DFT results

compound	space group	system	theory	V/N [Å³ per atom]
OsSiTe	P21/c	-	r²SCANh	18.5
orthorhombic Ta5Mo5S2	Immm	-	r²SCAN+rVV10	17.8
cubic Y3Ga3V2O12	Ia-3d	-	r2SCAN	11.7
rhombohedral LuMn26Co27	R3m	-	r2SCAN	11.8
orthorhombic RaIrAl4	Pmma	-	r2SCAN	22.6
tetragonal CaFe4Si2	P4_2/mnm	spin polarization neglected	r2SCAN	12.9
orthorhombic LiMg2Cd2AlTe6	C222	-	HSE06+D3	31.1
Zn5InTe6	R3m	-	r2SCAN	29.3